First-principles data

Within DFT-r2SCAN, CaPbTi<sub>2</sub>O<sub>6</sub> (R3) is found to have a density of 6.11 g/cm³, an energy above competing phases of 30 meV/atom and a cohesive energy of 6.10 eV/atom. Ba2AuHgSb2 (P-6m2) was studied in r2SCAN+rVV10, where its density equals 7.93 g/cm³, its cohesive energy equals 3.33 eV/atom and its states at Fermi level equals 0.829 per eV per atom. Within DFT-r2SCAN, Li<sub>5</sub>Sb (P6/mmm) is found to have a density of 2.46 g/cm³, an energy above competing phases of 22 meV/atom, a cohesive energy of 2.21 eV/atom and a states at Fermi level of 0.09 per eV per atom. ThTa<sub>2</sub>O<sub>7</sub> (C2/m) was studied in DFT-r2SCAN, where its density equals 9.37 g/cm³, its energy above competing phases equals -18 meV/atom and its cohesive energy equals 7.61 eV/atom. NiSe<sub>6</sub>Br<sub>2</sub> (P-1) was studied in r2SCAN+rVV10, where its density equals 4.92 g/cm³, its energy above competing phases equals 80 meV/atom and its cohesive energy equals 2.83 eV/atom. CaPt (P6<sub>3</sub>/mmc) was studied in DFT-r2SCAN, where its density equals 8.11 g/cm³, its energy above competing phases equals -11 meV/atom, its cohesive energy equals 4.85 eV/atom and its states at Fermi level equals 0.31 per eV per atom. K<sub>2</sub>PdAs<sub>2</sub> (Cmcm) was studied in r2SCAN+rVV10, where its density equals 4.05 g/cm³, its energy above competing phases equals -80 meV/atom and its cohesive energy equals 3.09 eV/atom. Within r2SCAN+rVV10, LiCrSn<sub>2</sub>Se<sub>6</sub> (C2/m) is found to have a density of 5.39 g/cm³, an energy above competing phases of 15 meV/atom and a cohesive energy of 3.56 eV/atom. Ac<sub>2</sub>CCl<sub>2</sub> (R-3m) was studied in r2SCAN+rVV10, where its density equals 6.18 g/cm³, its energy above competing phases equals 154 meV/atom and its cohesive energy equals 5.18 eV/atom. Nb3Sb (Pm-3n) was studied in DFT-r2SCAN, where its density equals 9.03 g/cm³, its energy above competing phases equals -140 meV/atom, its cohesive energy equals 5.82 eV/atom and its states at Fermi level equals 0.33 per eV per atom. When it is measured, the density is 9.126 g/cm³ (β-W). CsSnBr3 (Cmcm) was studied in r2SCAN+rVV10, where its density equals 4.51 g/cm³, its energy above competing phases equals 12 meV/atom and its cohesive energy equals 3.08 eV/atom. BiSbF<sub>6</sub> (Pmn2<sub>1</sub>) was studied in rev-vdW-DF2, where its density equals 6.36 g/cm³ and its energy above competing phases equals 20 meV/atom. Within DFT-r2SCAN, SrRh<sub>2</sub>B<sub>2</sub> (I4/mmm) is found to have a density of 6.53 g/cm³, an energy above competing phases of 32 meV/atom, a cohesive energy of 5.63 eV/atom and a states at Fermi level of 0.13 per eV per atom. Within r2SCAN+D4, BiZnTe (R-3m) is found to have a density of 6.96 g/cm³, an energy above competing phases of 100 meV/atom and a states at Fermi level of 0.03 per eV per atom. CaCuP (P6<sub>3</sub>/mmc) was studied in r2SCAN+rVV10, where its density equals 4.11 g/cm³, its energy above competing phases equals -126 meV/atom, its cohesive energy equals 4.30 eV/atom and its states at Fermi level equals 0.04 per eV per atom. half-Heusler LiMgSb was studied in DFT-r2SCAN, where its density equals 3.48 g/cm³, its energy above competing phases equals -85 meV/atom and its cohesive energy equals 2.64 eV/atom. Ca<sub>2</sub>Ga<sub>2</sub>As<sub>2</sub>S (P-3m1) was studied in DFT-r2SCAN, where its density equals 4.15 g/cm³, its energy above competing phases equals 2 meV/atom and its cohesive energy equals 3.90 eV/atom. Ta<sub>2</sub>Nb<sub>3</sub>S<sub>2</sub> (I4/mmm) was studied in DFT-r2SCAN, where its density equals 9.60 g/cm³, its energy above competing phases equals 7 meV/atom, its cohesive energy equals 6.54 eV/atom and its states at Fermi level equals 0.48 per eV per atom. Within r2SCAN+rVV10, Ca<sub>3</sub>AlSb<sub>3</sub> (Pnma) is found to have a density of 4.15 g/cm³, an energy above competing phases of -12 meV/atom and a cohesive energy of 3.70 eV/atom. In the lab, it shows a density of 4.14 g/cm³ (orthorhombic, calculated from X-ray cell). tungsten monoboride (WB) (Pnma) was studied in DFT-r2SCAN, where its density equals 15.57 g/cm³, its energy above competing phases equals 34 meV/atom, its cohesive energy equals 7.42 eV/atom and its states at Fermi level equals 0.41 per eV per atom. Experimentally, WB (tetragonal, I41/amd) has a cohesive energy of 7.73 eV per atom (atomization energy from thermochemical data at 298 K). Experimentally, WB (α, tetragonal, I41/amd) has a density of 16 g/cm³ (theoretical density). Within DFT-r2SCAN, strontium fluoroberyllate (SrBeF<sub>4</sub>) (P2<sub>1</sub>/c) is found to have a density of 3.87 g/cm³ and an energy above competing phases of 8 meV/atom. Be<sub>2</sub>TiO<sub>4</sub> (I-42d) was studied in DFT-r2SCAN, where its density equals 3.57 g/cm³, its energy above competing phases equals 140 meV/atom and its cohesive energy equals 6.37 eV/atom. Within DFT-r2SCAN, RaPoO<sub>3</sub> (R3c) is found to have a density of 8.84 g/cm³, an energy above competing phases of -50 meV/atom and a cohesive energy of 4.35 eV/atom. lutetium polonide (LuPo) (Fm-3m) was studied in r2SCAN+rVV10, where its density equals 10.85 g/cm³, its energy above competing phases equals 174 meV/atom, its cohesive energy equals 4.34 eV/atom and its states at Fermi level equals 0.67 per eV per atom.